DFT results

Calculations on an Au atom occupying a Cu lattice site (Au_{Cu}) in monoclinic Cu2Sr2Zn (C2/m) (substituted fraction x = 1/14) with r2SCAN meta-GGA yield an a-axis lattice constant of 7.415 Å, a lattice parameter b of 9.541 Å, a c-axis lattice parameter of 4.292 Å, an average nearest-neighbor distance at the 3-coordinate dopant site of 2.704 Å and a relative change in volume per atom of 0.393 %.
With SCAN, we obtain for orthorhombic Al3GeMn3Si2 (Fmm2) (remark: doubtful: it includes the strain energy of another functional's geometry) a ΔH_mix relative to MnAlSi (I4mm) and MnAlGe (I4mm) of 7.163 meV atom⁻¹.
Calculations on orthorhombic CoCu3NiRu2 (Imm2) with r2SCAN meta-GGA yield an E_f of 0.24 eV atom⁻¹.
With r²SCAN+D3(BJ), we obtain for monoclinic HfS3Se3SnTi (Cm) a hole conductivity effective mass (directional harmonic mean) of 0.410 m_0 and a ΔH_mix relative to HfTiSnS6 (Cm) and HfTiSnSe6 (Cm) of 14.96 meV atom⁻¹.
With r²SCAN+SOC, we obtain for the (010) monoclinic Al4IrRh surface (C2/m) (t_film = 3.6 Å) (remark: doubtful: it includes the strain energy of another functional's geometry) a surface energy γ of 1.89 J/m^2.
Calculations on Mn4GeS8 (F-43m) with HSE06 hybrid DFT yield an electronic density of states near the Fermi level (within about 0.4 eV) of 0.348 states/eV per atom, a spin polarisation of the electronic states near the Fermi level of 89.56 % and a largest atomic spin magnetic moment of 4.042 μ_B.
With DFT (PBEsol), we obtain for RaCaScSbO6 (F-43m) an average volume per atom of 13.5 Å3/atom.
Calculations on a neutral As-on-Si antisite (As_{Si}) in tetragonal As2Si2TaV (P4mm) (24-atom cell, μ_i = μ_i(pure element)) with r2SCAN meta-GGA yield an E_form of 0.80 eV.
Calculations on the (0001) surface of In2Se (P63/mmc) (11.3 Å film) with DFT (PBEsol) yield an E_vac − E_F of 3.61 eV.
Calculations on the (10-10) trigonal Cu2LiP2Yb surface (P-3m1) (t_film = 13.6 Å) with HSE06 hybrid DFT yield a calculated electronic band gap of 0.00 eV.
With DFT (PBEsol), we obtain for a neutral O-site vacancy (V_{O}) (5-fold site) in monoclinic Ba2BiLuO6 (C2/m) (30-atom cell, μ_i = μ_i(pure element)) an E_form of 2.73 eV.
Calculations on the (11-20) rhombohedral Mg2Pb3S4Se surface (R-3m) (t_film = 6.0 Å) with HSE06 hybrid DFT yield an ionization potential (IP) of 4.94 eV.
With HSE06 hybrid DFT, we obtain for the (11-20) rhombohedral P2ScZr surface (R-3m) (t_film = 5.5 Å) an electronic density of states near the Fermi level (within about 0.2 eV) of 0.264 states/eV per atom.
Calculations on the (010) surface of Y2CuAl3 (Cm) (8.9 Å film) with r²SCAN+SOC yield a surface energy γ of 1.41 J/m^2.
With r²SCAN+rVV10, we obtain for the (110) cubic CrMnTiV surface (F-43m) (t_film = 8.2 Å) (remark: doubtful: it includes the strain energy of another functional's geometry) a surface energy γ of 3.14 J/m^2.
Calculations on the (110) tetragonal Ni5Ti3 surface (P4/mmm) (t_film = 6.5 Å) with HSE06 hybrid DFT yield a calculated electronic band gap of 0.00 eV.